DFT results

Formula; Symmetry; System; Method; Remark; Result
gallium(III) nitride; -; B-for-Ga substitution next to an In-for-Ga substitution, charge +1, spin 1/2, about C1 symmetry, nucleus: B with 3 N at 1.51 to 1.54 Å, part of the defect, 2.78 Å from the atom with the most spin; r2SCAN on HSE06 geometries; -; "nuclear quadrupole coupling constant of ¹¹B 3.67 MHz; atomic spin population (Voronoi partitioning) -0.003 electrons"
tungsten silicide; I4/mmm; C hopping between interstitial positions, in the fastest direction, within the (001) plane; r2SCAN + harmonic transition-state theory; "not checked against measurements; most of the impurity would be trapped at vacancies, so a measured diffusivity would be lower"; "log₁₀[D(100 °C)/(m² s⁻¹)] -17.6; log₁₀[D(400 °C)/(m² s⁻¹)] -12.8; log₁₀[D(800 °C)/(m² s⁻¹)] -10.6; diffusion activation energy Q (from the slope of the Arrhenius plot at 400 °C) 0.80 eV; log₁₀ of the diffusivity prefactor in m²/s at 400 °C -6.8"
a-InGaO (In:Ga = 1:5); -; "O atom (bonded to 1 In and 2 Ga; 3.20 Å from the defect) at interstitial H (charge +1; as a hydroxyl; nearest metals Ga at 2.4 Å, Ga at 2.5 Å, Ga at 2.6 Å, In at 2.8 Å and Ga at 2.8 Å)"; DFT-r2SCAN; "such values missed their lab check; a learned potential made the glass"; "NQCC C_Q for ¹⁷O 5.15 MHz; quadrupolar asymmetry parameter ηQ 0.41"
LiF(s); Fm-3m; etch reaction LiF(s) + 2 N2H4(g) → LiF(N2H4)2(g); r2SCAN+rVV10; -; overall reaction energy per atom removed 1.02 eV
ordered Ga₀.₂₅Al₀.₇₅P; P4̄3m; O in an interstitial position, an ordered alloy; DFT-HSE06; "a lower state may be missing; this method missed its lab check"; "(2−/0) charge transition level above the VBM 1.67 eV; (2−/0) charge transition level below the CBM 0.63 eV"
(100)-oriented Si₀.₅Ge₀.₅ in the 2×1 dimer reconstruction with one chemisorbed H at every dimer atom; -; "C atom (in C2H6Al; bonded to 3 H and Al; one of 2 alike) of the adsorbed product of the step Si-H* + AlMe3 → Si-AlMe2* + CH4, coverage 0.82 per nm²"; HSE06 ΔSCF on r2SCAN+rVV10 geometries; "its lab check passed, but had no case like this; one random arrangement of the alloy; the product may have lower forms"; C 1s binding energy (referenced to the vacuum level of the adsorbate-free surface, calibrated to one measured line) 288.52 eV
gaseous BeCl2 in the saturated vapor over solid BeCl2; -; framework structure, space group I41/acd, 16 formula units per primitive cell; r2SCAN+rVV10//rev-vdW-DF2; "the same calculation in rev-vdW-DF2 missed its lab check on differences between like compounds; melting and decomposition are ignored"; equilibrium mole fraction at the temperature corresponding to a vapor pressure of 1 mmHg 0.73
β-Si3N4(0001) with 6.0 F and 6.0 NH per nm²; -; ligand transfer F* + AlCl(CH3)2 → CH3* + AlFCl(CH3), which hands CH3 to a top Si atom (originally bonded to 3 N and 1 F), 1.50 nm² cell; r2SCAN+rVV10; -; "zero-point energy correction to the activation barrier, relative to the adsorbed state 0.03 eV; zero-point energy correction to the transition-state energy, relative to the separated reactants 0.07 eV; ΔZPE of adsorption before reaction 0.04 eV; zero-point contribution to the reaction energy with reactants and products both at infinite separation 0.04 eV"
bare (111)-oriented silver surface; -; ordered monolayer of the alkyne C10H18 (R-C≡CH → RCC* + ½ H2, R = octyl), 3.97 molecules per nm², 2 per cell; optB88-vdW on rev-vdW-DF2 geometries; "not checked against measurements; noisy by about 0.05 eV"; work function Φ of the uncoated substrate 4.81 eV
transition state of the gas-phase ligand exchange Ni(CH2CHCH2)Cp + SiF4 → NiCpF + SiF3CH2CHCH2; -; singlet path, step 1 of 2; ωB97X-D3(BJ); spin-contaminated; "interatomic distance R(Ni-C) for the bond cleaved during the reaction 2.01 Å; Ni-C MBO (bond broken on reaction) 1.42; interatomic distance R(Si-F) for the bond cleaved during the reaction 1.70 Å; Si-F MBO (bond broken on reaction) 0.84; distance between the Ni and F atoms that become bonded in the reaction 2.26 Å; Mayer bond index of the Ni-F bond that the reaction creates 0.17"
reaction Ti(C6H6)2(g) + 3 AlH3(N(CH3)3)(g) → Al3Ti(s) + C6H6(g) + 3 N(CH3)3(g) + CH3CH2CH3(g) + 5/4 C2H4(g) + 1/2 CH4(g); -; -; ωB97M(2) with measured sublimation enthalpies and rev-vdW-DF2's formation energy of the solid; the same calculation in ωB97M-V missed its lab check; ΔrH(298 K) -2.89 eV
Si-Cl bond cleavage in Si(SiH₃)₃-Cl (cluster model of halogen-etched Si) by aqueous OH⁻; -; 1 further explicit water, etchant at 1 mol/L, direct path with no adduct; ωB97M-V/C-PCM//B3LYP-D4; "this method missed its lab check; rough, as its top isn't a saddle; with so few waters the barrier may be far off"; "Gibbs free energy of activation ΔG‡ at 25 °C for the greatest climb from the reactants or any previously reached minimum 30.1 kJ mol⁻¹; decadic logarithm of the Eyring–Polanyi rate per bond in s⁻¹ at 25 °C with etchant at 1 mol dm⁻³ 7.5"